formula & space group & system & method & resistivity from phonons at 300 K (in the basal plane) [μΩ cm] & resistivity from phonons at 300 K (along c) [μΩ cm] & electron-phonon coupling constant λ & electrons' mean free path at 300 K [nm] \\
\hline
Pd$_{5}$CdAs & P4/mmm, #123 & lattice fixed to that of Pd$_{5}$InAs & PBEsol & 9.448 & 7.796 & 0.181 & 17.60 \\
VRh2Pt & P4/mmm & - & r2SCAN & 18.79 & 20.25 & 0.434 & 5.407 \\
Ta$_{2}$NiAl$_{3}$ & P6$_{3}$/mmc, #194 & external pressure of 10 GPa & r2SCAN & 26.34 & 7.567 & 0.129 & 16.22 \\
Al$_{5}$Zn & P-6m2, #187 & - & r2SCAN & 4.680 & 4.129 & 0.463 & 16.35 \\
TaWN & P31m, #157 & - & r2SCAN & 74.63 & 42.95 & 0.732 & 2.917 \\
HfNbCSb & P63mc & - & r2SCAN & 21.42 & 29.91 & 0.276 & 12.46 \\
VNbCSn & P-6m2, #187 & - & r2SCAN & 18.86 & 50.23 & 0.479 & 4.941 \\
Ni$_{2}$Al & P-62m, #189 & - & PBEsol & 9.299 & 6.910 & 0.181 & 11.98 \\
Mg$_{5}$Co & P4/mmm, #123 & - & r2SCAN & 6.481 & 6.263 & 0.172 & 22.41 \\
Mo$_{2}$W$_{7}$ & P-3m1, #164 & lattice fixed to that of Ti$_{2}$W$_{7}$ & r2SCAN & 6.133 & 5.702 & 0.287 & 16.20 \\
Mo$_{2}$GeSi$_{3}$ & P4mm, #99 & - & r2SCAN & 20.89 & 14.44 & 0.090 & 34.74 \\
WMoC$_{2}$ & P-6, #174 & - & PBEsol & 19.74 & 28.05 & 0.264 & 10.30 \\